Q: What does SOGGA give for Hg3Zn3Se4Te2 [P3m1] (+3% biaxial strain in the (0001) plane, other dimensions held)?
A: The strain energy is 16.36 meV per atom and the mean in-plane stress (negative in compression) is 3.124 GPa.

Task: estimate the MACE-MPA-0 (machine-learned potential) result for CaNiN [P4/mmm, No. 123] (uniaxial strain ∥ [001]: -0.8%).
Answer: strain energy 1.423 meV per atom and longitudinal stress in uniaxial tension (+) or compression (−) -3.863 GPa

Q: What does WC give for FeCo₃Al₂ [P4/mmm, No. 123] (ε = +1% along [001], all other strain components zero)?
A: The strain energy is 0.820 meV per atom and the longitudinal stress in uniaxial tension (+) or compression (−) is 2.805 GPa.

Task: estimate the PET-MAD-S 1.6 (machine-learned potential) result for Ag₂ZnGa₂S₅ [Cm, No. 8] (-1.5% biaxial strain in (001), no Poisson relaxation).
Answer: strain energy 4.244 meV per atom and mean in-plane stress (negative in compression) -2.216 GPa

Q: What does GGA-PBEsol give for Ta₂Ru₄CoNi [P4/mmm, No. 123] (uniaxial strain ∥ [001]: -1%) (remark: doubtful)?
A: The strain energy is 0.852 meV per atom.

Q: What does LDA give for WOBr₄ [I4, No. 79] (-2.25% equibiaxial strain in (001)) (remark: doubtful)?
A: The strain energy is 4.268 meV per atom and the mean in-plane stress (negative in compression) is -1.273 GPa.

Task: estimate the PET-OMat-S (machine-learned potential) result for Fe2Co5Ni5 [C2/m] (-0.5% biaxial strain in the (010) plane).
Answer: strain energy 0.381 meV per atom and mean in-plane stress (negative in compression) -1.165 GPa

Task: estimate the GGA-PBEsol result for 87R-SiC [R3m, No. 160] (uniaxial strain ∥ [11̄00]: +0.75%).
Answer: strain energy 0.835 meV per atom and longitudinal stress in uniaxial tension (+) or compression (−) 3.448 GPa

Q: What does PET-OMat-S (machine-learned potential) give for Y₂GaAl₄Si [Amm2, No. 38] (-1.5% equibiaxial strain in (001))?
A: The strain energy is 2.844 meV per atom and the mean in-plane stress (negative in compression) is -1.482 GPa.

Q: What does TM give for rock-salt YN [Fm-3m] (+0.75% uniaxial strain along [001])?
A: The strain energy is 0.697 meV per atom and the longitudinal stress in uniaxial tension (+) or compression (−) is 2.229 GPa.

Q: What does PET-OMat-S+D3(BJ) (machine-learned potential) give for RbK2Cu3P2 [R-3m] (+2.25% uniaxial strain along [11-20])?
A: The strain energy is 1.191 meV per atom and the longitudinal stress in uniaxial tension (+) or compression (−) is 0.723 GPa.

Q: What does MACE-MPA-0 (machine-learned potential) give for Nb₃WMo₃ [Fmm2, No. 42] (ε = -2.25% along [010], all other strain components zero)?
A: The strain energy is 10.68 meV per atom and the longitudinal stress in uniaxial tension (+) or compression (−) is -9.304 GPa.

Task: estimate the SevenNet-l3i5 (machine-learned potential) result for Ni5Cu [P-6m2] (+1.5% biaxial strain in the (0001) plane).
Answer: strain energy 5.170 meV per atom and mean in-plane stress (negative in compression) 4.888 GPa

Q: What does SevenNet-0 (machine-learned potential) give for Cs₄PtO₄ [C2/m, No. 12] (-1.5% equibiaxial strain in (001))?
A: The strain energy is 1.996 meV per atom and the mean in-plane stress (negative in compression) is -0.834 GPa.

Task: estimate the GGA-PBEsol result for Pd₆NiBi [P4/mmm, No. 123] (uniaxial strain ∥ [001]: -2%).
Answer: strain energy 0.728 meV per atom and longitudinal stress in uniaxial tension (+) or compression (−) -0.898 GPa

Task: estimate the r²SCAN result for Mg3BN3 [P4/mmm] (+1.5% uniaxial strain along [001], other dimensions held).
Answer: strain energy 1.962 meV per atom and longitudinal stress in uniaxial tension (+) or compression (−) 4.185 GPa